Computed values

With r²SCAN, we obtain for LaMgRh$_{2}$Si$_{2}$ (#164) an average Bader volume of La of 22.9 Å^3, an average Bader volume of Mg of 5.0 Å^3, an average Bader volume of Rh of 22.1 Å^3 and an average Bader volume of Si of 18.4 Å^3.
With r²SCAN, we obtain for La$_{2}$In$_{3}$Ga (#25) an average Bader volume of La of 26.0 Å^3, an average Bader volume of In of 30.5 Å^3 and an average Bader volume of Ga of 26.2 Å^3.